## cubic Y2O3, P interstitial
HSE06 results
remark: a lower state may be missing; the host's gap may be too narrow; this method missed its lab check
transition level ε(+3/+1) measured from the VBM: 3.27 eV
transition level ε(+3/+1) measured down from the CBM: 2.39 eV
transition level ε(+1/−1) measured from the VBM: 3.73 eV
transition level ε(+1/−1) measured down from the CBM: 1.92 eV
transition level ε(−1/−3) measured from the VBM: 4.11 eV
transition level ε(−1/−3) measured down from the CBM: 1.54 eV

## ZrO2 [P42/nmc], Zn on Zr's site
HSE06 results
remark: the host's gap may be too narrow
transition level ε(0/−2) measured from the VBM: 1.65 eV
transition level ε(0/−2) measured down from the CBM: 4.09 eV

## ScAl7N8 [Cm], interstitial B, an ordered alloy
DD-RSH-CAM results
remark: a lower state may be missing; a charge may not be stable; this method missed its lab check
transition level ε(+1/0) measured from the VBM: 4.92 eV
transition level ε(+1/0) measured down from the CBM: 1.09 eV
transition level ε(0/−1) measured from the VBM: 4.92 eV
transition level ε(0/−1) measured down from the CBM: 1.09 eV
transition level ε(−1/−2) measured from the VBM: 5.12 eV
transition level ε(−1/−2) measured down from the CBM: 0.89 eV

## m-HfO2, C interstitial, net magnetization 0 μB (q = +4), 1 μB (q = +3), metastable geometry for q = +3
DD-r2SCAN results
remark: one charge is never the lowest (negative U)
transition level ε(+4/+3) measured from the VBM: 4.99 eV
transition level ε(+4/+3) measured down from the CBM: 1.59 eV